DFT results

ScGe2SbS5 (space group P3m1) by LDA+SOC → calculated energy gap 0.58 eV